First-principles data

orthorhombic Fe2CoNiB2 (space group Fmm2, orthorhombic) was studied in DFT-LDA, where its formation energy per atom equals -0.35 eV per atom.
trigonal Au4CoAgSn6 (space group P3m1, trigonal) was studied in GGA-PBEsol, where its formation energy per atom equals -0.16 eV per atom.